First-principles data

At the DD-r2SCAN level, In on Ga's site next to interstitial O in β-Ga2O3 (C2/m) (in its lowest form at each charge) (remark: the pair may not be bound; not checked against measurements) shows a relaxation volume in charge state 0 of 15.2 Å^3, a slope of the defect formation energy versus biaxial strain in the (001) plane (tensile positive) for charge state 0 of -231 meV/% and a ∂E_form/∂ε for [100] uniaxial loading with free lateral relaxation, tensile strain positive, charge 0 of -21 meV/%.
According to hybrid DFT (HSE06), the N_O-H_i complex in HfSiO4 (#141) (ground-state configuration in each charge state) (remark: not checked against measurements) has a relaxation volume in charge state 0 of 3.1 Å^3, a slope of the defect formation energy versus biaxial strain in the (001) plane (tensile positive) for charge state 0 of -62 meV/%, a strain sensitivity of the defect formation energy under [100] uniaxial tensile stress, signed minimum over orientations (q = 0) of -49 meV/% and a rate of change of the formation energy with uniaxial-stress tensile strain along [100], q = 0, highest value over orientations of -10 meV/%.
According to hybrid DFT (HSE06), Bi on Si's site next to interstitial Si in diamond cubic Si (Fd-3m) (in its lowest form at each charge) has a relaxation volume at charge +1, Fermi level at the top of the valence band of 25.7 Å^3, a V_rel (q = +1, EF = CBM) of 22.9 Å^3, a (dE_f/dε_∥)_min over orientations, (001) biaxial strain, tension positive, q = +1, EF = E_VBM of -198 meV/%, a maximum dE_f/dε over defect orientations for biaxial tensile strain in the (001) plane, q = +1, EF at the VBM of -197 meV/%, a strain derivative of the defect formation energy for uniaxial stress along [110] (tensile strain positive), charge state +1, EF at the VBM, minimum over defect orientations of -120 meV/% and a maximum strain derivative of the defect formation energy over orientations, uniaxial tension along [110], charge state +1, Fermi level at the VBM of -64 meV/%.
At the hybrid DFT (HSE06) level, a vanadium atom occupying a B lattice site in cubic BAs (#216) (ground-state configuration in each charge state) (remark: not checked against measurements) shows a relaxation volume at charge -1, Fermi level at the top of the valence band of 12.0 Å^3, a V_rel (q = -1, EF = CBM) of 13.1 Å^3, a strain derivative of the defect formation energy, dE_f/dε, for biaxial tension in the (001) plane, q = -1, EF at the VBM of -166 meV/%, a strain derivative of the defect formation energy for uniaxial stress along [110] (tensile strain positive), charge state -1, EF at the VBM, minimum over defect orientations of -83 meV/% and a maximum strain derivative of the defect formation energy over orientations, uniaxial tension along [110], charge state -1, Fermi level at the VBM of -80 meV/%.
At the DD-r2SCAN level, the F_O-In_Hf complex in monoclinic HfO2 (ground-state configuration in each charge state) (remark: not checked against measurements) shows a relaxation volume at charge -2, Fermi level at the top of the valence band of 9.3 Å^3, a V_rel (q = -2, EF = CBM) of 6.8 Å^3, a strain derivative of the defect formation energy, dE_f/dε, for biaxial tension in the (001) plane, q = -2, EF at the VBM of -7 meV/% and a slope of defect formation energy vs. tensile strain, uniaxial stress along [100], charge -2, Fermi level at the valence band edge of -58 meV/%.
According to hybrid DFT (HSE06), the point defect Pd_Ge in Ge (ground-state configuration in each charge state) (remark: the spin is unsure) has a relaxation volume in charge state 0 of -1.9 Å^3, a min. slope of formation energy vs. (001) biaxial tensile strain across orientational variants of the defect, charge 0 of -60 meV/%, a biaxial strain coefficient of the defect formation energy ((001) plane, tensile positive), highest value over all orientations, charge state 0 of 155 meV/%, a strain sensitivity of the defect formation energy under [110] uniaxial tensile stress, signed minimum over orientations (q = 0) of -30 meV/% and a rate of change of the formation energy with uniaxial-stress tensile strain along [110], q = 0, highest value over orientations of 76 meV/%.
At the hybrid DFT (HSE06) level, Hf on Al's site next to interstitial H in rhombohedral LaAlO3 (R-3c) (in its lowest form at each charge) (remark: rough, as the host's stress is far from linear; not checked against measurements) shows a relaxation volume in charge state 0 of 20.4 Å^3, a slope of the defect formation energy versus biaxial strain in the (001) plane (tensile positive) for charge state 0 of -395 meV/%, a strain sensitivity of the defect formation energy under [100] uniaxial tensile stress, signed minimum over orientations (q = 0) of -265 meV/% and a rate of change of the formation energy with uniaxial-stress tensile strain along [100], q = 0, highest value over orientations of 14 meV/%.
At the hybrid DFT (HSE06) level, B on Ga's site next to Mn on Ga's site in wurtzite GaN (P63mc) (in its lowest form at each charge) (remark: not checked against measurements) shows a relaxation volume at charge +1, Fermi level at the top of the valence band of -13.8 Å^3, a V_rel (q = +1, EF = CBM) of -7.7 Å^3, a strain derivative of the defect formation energy, dE_f/dε, for biaxial tension in the (001) plane, q = +1, EF at the VBM of 198 meV/%, a strain derivative of the defect formation energy for uniaxial stress along [100] (tensile strain positive), charge state +1, EF at the VBM, minimum over defect orientations of 22 meV/% and a maximum strain derivative of the defect formation energy over orientations, uniaxial tension along [100], charge state +1, Fermi level at the VBM of 100 meV/%.
According to hybrid DFT (HSE06), the point defect Ru_i in hexagonal GeO2 (in the lowest-energy configuration along its migration path) (remark: not checked against measurements) has a relaxation volume at charge +1, Fermi level at the top of the valence band of 9.2 Å^3 and a V_rel (q = +1, EF = CBM) of 18.2 Å^3.
According to DFT (r2SCAN), the Nb_Zr-H_i complex in baddeleyite (ZrO2) (ground-state configuration in each charge state) (remark: not checked against measurements) has a relaxation volume at charge -1, Fermi level at the top of the valence band of 1.2 Å^3 and a V_rel (q = -1, EF = CBM) of 1.1 Å^3.
According to DD-r2SCAN, Mn on Al's site in zinc-blende AlAs (F-43m) (in its lowest form at each charge) (remark: not checked against measurements) has a relaxation volume at charge +1, Fermi level at the top of the valence band of 3.0 Å^3, a V_rel (q = +1, EF = CBM) of 0.0 Å^3, a strain derivative of the defect formation energy, dE_f/dε, for biaxial tension in the (001) plane, q = +1, EF at the VBM of -15 meV/%, a strain derivative of the defect formation energy for uniaxial stress along [110] (tensile strain positive), charge state +1, EF at the VBM, minimum over defect orientations of -19 meV/% and a maximum strain derivative of the defect formation energy over orientations, uniaxial tension along [110], charge state +1, Fermi level at the VBM of 4 meV/%.
At the hybrid DFT (HSE06) level, the Ge_Sc-V_Sc complex in cubic Sc2O3 (in the lowest-energy configuration along its migration path) (remark: a rival form or path lies close; not checked against measurements) shows a relaxation volume at charge -2, Fermi level at the top of the valence band of 1.8 Å^3 and a V_rel (q = -2, EF = CBM) of -0.8 Å^3.
According to DD-r2SCAN, Ga on In's site next to Mo on In's site in bixbyite In2O3 (Ia-3) (in its lowest form at each charge) (remark: not checked against measurements) has a relaxation volume at charge +3, Fermi level at the top of the valence band of -6.1 Å^3, a V_rel (q = +3, EF = CBM) of 11.0 Å^3, a (dE_f/dε_∥)_min over orientations, (001) biaxial strain, tension positive, q = +3, EF = E_VBM of 64 meV/%, a maximum dE_f/dε over defect orientations for biaxial tensile strain in the (001) plane, q = +3, EF at the VBM of 79 meV/%, a strain derivative of the defect formation energy for uniaxial stress along [110] (tensile strain positive), charge state +3, EF at the VBM, minimum over defect orientations of -13 meV/% and a maximum strain derivative of the defect formation energy over orientations, uniaxial tension along [110], charge state +3, Fermi level at the VBM of 68 meV/%.
At the DFT (r2SCAN) level, the point defect Pt_i in 3C-SiC (in the lowest-energy configuration along its migration path) (remark: a rival form or path lies close; not checked against measurements) shows a relaxation volume at charge +2, Fermi level at the top of the valence band of 24.0 Å^3 and a V_rel (q = +2, EF = CBM) of 23.1 Å^3.
At the DD-r2SCAN level, Mg on Al's site next to Zr on Al's site in wurtzite AlN (P63mc) (in its lowest form at each charge) (remark: not checked against measurements) shows a relaxation volume in charge state 0 of 12.6 Å^3, a slope of the defect formation energy versus biaxial strain in the (001) plane (tensile positive) for charge state 0 of -366 meV/%, a strain sensitivity of the defect formation energy under [100] uniaxial tensile stress, signed minimum over orientations (q = 0) of -140 meV/% and a rate of change of the formation energy with uniaxial-stress tensile strain along [100], q = 0, highest value over orientations of -126 meV/%.
At the DD-r2SCAN level, the Ga_As-V_As complex in GaAs (ground-state configuration in each charge state) shows a relaxation volume in charge state 0 of -7.3 Å^3, a min. slope of formation energy vs. (001) biaxial tensile strain across orientational variants of the defect, charge 0 of 30 meV/%, a biaxial strain coefficient of the defect formation energy ((001) plane, tensile positive), highest value over all orientations, charge state 0 of 58 meV/%, a strain sensitivity of the defect formation energy under [110] uniaxial tensile stress, signed minimum over orientations (q = 0) of -47 meV/% and a rate of change of the formation energy with uniaxial-stress tensile strain along [110], q = 0, highest value over orientations of 104 meV/%.